Calculated properties

According to PBEsol, Si: silicon with 1 B and 1 C added, in charge state +1, structure 2ae84d has an E − E$_{start}$ of -2.34 eV.